Computed values

1. Pd₂Si (palladium silicide) in P-62m, dissolved Ti, chemical-potential range limited by precipitation of the pure elements or by vacancies forming spontaneously, without other compounds as competing phases: PBEsol on r²SCAN geometries (remark: the same calculation in r2SCAN missed its lab check) equilibrium activation energy Q for diffusion via Pd vacancies in the Pd-rich limit, measured from its lowest-energy site 4.81 eV, Si-rich equilibrium activation enthalpy of diffusion via V_Pd, with its most stable site as the zero of energy 1.99 eV